First-principles data

| Compound | Space group | experiment | Method | Result |
|---|---|---|---|---|
| CoRhAs | Pnma | - | r2SCAN | formation enthalpy -0.25 eV per atom |
| CuGe2P3 | Imm2 | CuGe2P3 (phase not stated): density 4.318 g/cm³ | r2SCAN | D_calc 4.37 g/cc; signed distance to the hull of all other phases (positive above) 5 meV/atom; E_coh 3.77 eV per atom |
| RhAu2MgO4 | C2/m | - | r2SCAN | cell volume per atom 12.4 Å³ per atom |
| Al4Fe8Ce | I4/mmm | - | r2SCAN | cell volume per atom 14.2 Å³ per atom |
| GaBeAc | P63/mmc | - | r2SCAN | formation enthalpy -0.30 eV per atom |
| Li2AgAs | F-43m | - | HSE06 | calculated minimum direct band gap 0.33 eV |
| Eu3P2O8 | P-3m1 | - | r2SCAN | formation enthalpy -3.02 eV per atom |
| NiFeB2 | Pmc21 | - | PBE | net spin moment 0.00 μB per atom |
| CrZnKO3 | R3m | - | r2SCAN | D_calc 4.74 g/cc; signed distance to the hull of all other phases (positive above) 19 meV/atom; E_coh 4.35 eV per atom |
| Mn2SnSeS3 | Amm2 | - | r2SCAN | cell volume per atom 20.7 Å³ per atom |
| NbTeBr3 | P2/c | - | r2SCAN+D4 | formation enthalpy -0.92 eV per atom |
| KGeCl3 | P21/m | - | r2SCAN+rVV10 | formation enthalpy -1.54 eV per atom |